DFT results

transition-state theory on rev-vdW-DF2//r2SCAN+rVV10 gives the reaction Hf(NMe2)4 → C8H23HfN4* + H* (by C-H scission; Hf(NMe2)4 = tetrakis(dimethylamido)hafnium) at a full inhibitor layer of aniline (bound by aniline → C6H6N* + ½ H2; 3.9 per nm²) on Cu (100), bare (1.01 nm² surface unit cell, gas-phase pressure of 10 Pa) (remark: not checked against measurements; with estimated vibrations) an Arrhenius activation energy at 250 °C, relative to the adsorbed state of 1.88 eV, a log k (base 10, k in s⁻¹) for the surface reaction from the adsorbed state at 250 °C of -8.3, a base-10 logarithm of the reverse rate coefficient in s⁻¹ at 250 °C of 4.9 and a log10 of the probability of reaction per gas-surface collision at 250 °C of -21.9.
transition-state theory on optB88-vdW//r2SCAN+rVV10 gives the reaction [C4H9S]* + Y(MeCp)3 → MeCp* + [C4H9S]Y(MeCp)2 (Y(MeCp)3 = tris(methylcyclopentadienyl)yttrium) at a full inhibitor layer of butanethiol (bound by BuSH → C4H9S* + ½ H2; 5.6 per nm²) on clean TiN(100) (1.78 nm² surface unit cell, gas-phase pressure of 10 Pa) (remark: not checked against measurements; an inhibitor lifts off the surface, over an unknown barrier; from a constrained structure, not a true saddle; its electronic state is in doubt; the reference layer relaxed to a lower form; with estimated vibrations) an Arrhenius activation energy at 250 °C, relative to the adsorbed state of 4.99 eV and a log k (base 10, k in s⁻¹) for the surface reaction from the adsorbed state at 250 °C of -34.7.